DFT results

BCsF4 (#216) was studied in PBE, where its density ρ equals 2.97 g/cm3, its E_hull (compound itself excluded from the hull) equals 15 meV/atom and its crystal binding energy relative to isolated atoms equals 4.96 eV atom⁻¹. As measured, BCsF4 (barite type, Pnma) has a density of 3.305 g/cm³.

Cd3Mg2Rh2Sc5 (#216) (no spin) was studied in r2SCAN, where its calculated band-gap energy equals 0.00 eV.

GaSnV6 (#200) was studied in PBE, where its V/N equals 14.5 Å^3/atom.

Hg2MnO6Te (#148) was studied in HSE06, where its net magnetization equals 0.00 μ_B/atom.

Within HSE06 with spin-orbit coupling, TlS (P-62m) is found to have an Eg,dir − Eg (HSE06+SOC) of 0.15 eV and an Eg(HSE06) − Eg(HSE06+SOC) of 0.30 eV.

SeSn (#186) was studied in r2SCAN, where its density ρ equals 5.33 g/cm3, its E_hull (compound itself excluded from the hull) equals 64 meV/atom, its crystal binding energy relative to isolated atoms equals 3.29 eV atom⁻¹ and its density of states at the Fermi level equals 0.05 per eV per atom. In the lab, SeSn (Pnma) shows a cohesive energy of 619 kJ/mol (heats of formation). In the lab, SeSn (orthorhombic distorted rock salt, Pnma) shows a density of 6.18 g/cm³ (300 K).

MgO7S2 (#2) was studied in PBE, where its calculated minimum direct band gap equals 5.34 eV.

LiMnO3Rb (#63) was studied in r2SCAN+U, where its formation energy from the elements equals -1.90 eV atom⁻¹.

GaNb3Ti4 (#166) was studied in PBE, where its density ρ equals 6.56 g/cm3, its crystal binding energy relative to isolated atoms equals 5.67 eV atom⁻¹ and its density of states at the Fermi level equals 1.52 per eV per atom.

Co3Ta2W2 (#191) was studied in r2SCAN, where its net magnetization equals 0.00 μ_B/atom.

FeLi2O4Si (#4) was studied in HSE06, where its net magnetization equals 0.00 μ_B/atom.

Within r2SCAN, Ta3Cr3BP2 (P-62m) is found to have a formation energy from the elements of -0.62 eV atom⁻¹.

Within HSE06, Cs2KLuCl6 (Fm-3m) is found to have a calculated band-gap energy of 6.67 eV.

stannite CoCu2S4Sn was studied in PBE, where its formation energy from the elements equals -0.33 eV atom⁻¹.

Within r2SCAN, DyFeGe2 (#11) (remark: 4f moments left out) is found to have a net magnetization of 0.00 μ_B/atom.

Within a learned potential, on a structure that the potential relaxed and DFT didn't, Li8O9Sb2 (#2) is found to have a V_MLIP (MLIP-relaxed geometry, not DFT-relaxed) of 9.55 Å^3/atom, a formation energy from a machine-learning potential on its own relaxed structure without DFT relaxation of -2.120 eV atom⁻¹ and a machine-learned force field energy above the hull of competing phases (MLFF-optimised geometry, not optimised by DFT) of 14 meV/atom.